Calculated properties

| crystal | system | functional | remark | log10 of the rate of passing over the activation barrier in s⁻¹ per available site, gas reactant at 1 Torr, 25 °C | log10 of the rate of passing over the activation barrier in s⁻¹ per available site, gas reactant at 1 Torr, 250 °C | log10 of the rate of passing over the activation barrier in s⁻¹ per available site, gas reactant at 1 Torr, 600 °C |
|---|---|---|---|---|---|---|
| (2×1)-reconstructed Si(100) carrying one H on every dimer atom | etch step H2O2(g) → H2O (near the surface, with no covalent bond to it) + O (on the site's own Si and its neighbour Ge), with the surface's Si-Ge (the named bond) parted (the first reaction of H2O2 near the Si-Ge dimer bond of (*Ge)2(*GeH)SiH; Ge in place of three of the site's Si neighbours), surface unit cell of 1.18 nm² | transition-state theory on RPBE//r2SCAN+rVV10 | r2SCAN+rVV10 missed its lab check on barriers; another bond may react more easily | -10.9 | -5.2 | -1.9 |